According to r2SCAN meta-GGA, AlRh4SnZn2 (P4/mmm, #123) has a Sn 5s orbital occupancy per atom of 1.3, a Sn 5s-band center vs. EF (occupied states) of -8.94 eV, a Sn 5p orbital occupancy per atom of 2.8 and a Sn 5p-band center vs. EF (occupied states) of -4.66 eV. At the r2SCAN meta-GGA level, Ag4GaZn (Pnma, #62) shows a Ga 4p orbital occupancy per atom of 2.6 and a Ga 4p-band center vs. EF (occupied states) of -3.61 eV. According to r2SCAN meta-GGA, GaRh5Sc6 (Immm, #71) has a Ga 4p orbital occupancy per atom of 2.6 and a Ga 4p-band center vs. EF (occupied states) of -2.62 eV. At the r2SCAN meta-GGA level, As2O9Zr2 (Cmce, #64) shows an O 2p orbital occupancy per atom of 4.9 and a DOS-weighted average of E − E_VBM over occupied O 2p states of -2.19 eV. According to r²SCAN+U, NaBiCu2F8 (I422) has a F 2p orbital occupancy per atom of 5.7 and a DOS-weighted average of E − E_VBM over occupied F 2p states of -2.74 eV. According to r²SCAN+rVV10, O9Se3W (Cc, #9) has a W 5d orbital occupancy per atom of 3.1, a DOS-weighted average of E − E_VBM over occupied W 5d states of -4.58 eV, a Se 4p orbital occupancy per atom of 2.1, a DOS-weighted average of E − E_VBM over occupied Se 4p states of -4.85 eV, an O 2p orbital occupancy per atom of 4.7 and a DOS-weighted average of E − E_VBM over occupied O 2p states of -2.79 eV. At the r2SCAN meta-GGA level, AuGa4La2Pt3 (P-4m2, #115) shows an Au 5d orbital occupancy per atom of 9.5, an Au 5d-band center vs. EF (occupied states) of -5.15 eV, a Ga 4s orbital occupancy per atom of 1.2, a Ga 4s-band center vs. EF (occupied states) of -6.70 eV, a Ga 4p orbital occupancy per atom of 2.1 and a Ga 4p-band center vs. EF (occupied states) of -3.15 eV. According to r²SCAN+rVV10, Tl3Pb2US6 (C2/m) has a U 6d orbital occupancy per atom of 2.7, a U 5f orbital occupancy per atom of 2.8, a DOS-weighted average of E − E_VBM over occupied U 5f states of -0.72 eV, a S 3p orbital occupancy per atom of 4.5 and a DOS-weighted average of E − E_VBM over occupied S 3p states of -2.04 eV. According to r²SCAN+rVV10, ordered Rb0.5K0.5I (R-3m, #166) has a Rb 4p orbital occupancy per atom of 6.0, a DOS-weighted average of E − E_VBM over occupied Rb 4p states of -9.40 eV, a K 3p orbital occupancy per atom of 6.0, a DOS-weighted average of E − E_VBM over occupied K 3p states of -12.24 eV, an I 5p orbital occupancy per atom of 5.7 and a DOS-weighted average of E − E_VBM over occupied I 5p states of -0.52 eV. At the r²SCAN+rVV10 level, BBr2C9Cl5F2N2 (P-1, #2) shows a B 2p orbital occupancy per atom of 1.0, a DOS-weighted average of E − E_VBM over occupied B 2p states of -7.00 eV, a C 2p orbital occupancy per atom of 2.4, a DOS-weighted average of E − E_VBM over occupied C 2p states of -5.70 eV, a N 2p orbital occupancy per atom of 3.5 and a DOS-weighted average of E − E_VBM over occupied N 2p states of -6.08 eV. At the r2SCAN meta-GGA level, C4MgY8 (C2/m, #12) shows an Y 4d orbital occupancy per atom of 1.9, a C 2p orbital occupancy per atom of 3.4 and a C 2p-band center vs. EF (occupied states) of -2.01 eV. At the r2SCAN meta-GGA level, Sc6CoAs2 (P-62m) shows an As 4p orbital occupancy per atom of 4.1 and an As 4p-band center vs. EF (occupied states) of -3.62 eV. At the r2SCAN meta-GGA level, Ba12InZn5 (Immm, #71) shows a Ba 5p orbital occupancy per atom of 6.0, a Ba 5p-band center vs. EF (occupied states) of -14.48 eV, a Zn 3d orbital occupancy per atom of 10, a Zn 3d-band center vs. EF (occupied states) of -7.23 eV, an In 5s orbital occupancy per atom of 1.8 and an In 5s-band center vs. EF (occupied states) of -4.83 eV. At the r2SCAN meta-GGA level, Rh2SiSb (Pmc21) shows a Rh 4d orbital occupancy per atom of 8.4, a Rh 4d-band center vs. EF (occupied states) of -3.11 eV, a Si 3p orbital occupancy per atom of 2.6, a Si 3p-band center vs. EF (occupied states) of -3.95 eV, a Sb 5s orbital occupancy per atom of 1.5 and a Sb 5s-band center vs. EF (occupied states) of -10.34 eV. According to r²SCAN+rVV10, C15H13FN2O (C2) has a N 2p orbital occupancy per atom of 3.8, a DOS-weighted average of E − E_VBM over occupied N 2p states of -4.07 eV, a F 2p orbital occupancy per atom of 5.3 and a DOS-weighted average of E − E_VBM over occupied F 2p states of -5.68 eV. According to r2SCAN meta-GGA, B6O18RhSr6Y (R-3, #148) has an Y 4d orbital occupancy per atom of 1.1, a DOS-weighted average of E − E_VBM over occupied Y 4d states of -4.07 eV, a Rh 4d orbital occupancy per atom of 7.3, a DOS-weighted average of E − E_VBM over occupied Rh 4d states of -1.75 eV, a B 2p orbital occupancy per atom of 1.0 and a DOS-weighted average of E − E_VBM over occupied B 2p states of -5.03 eV.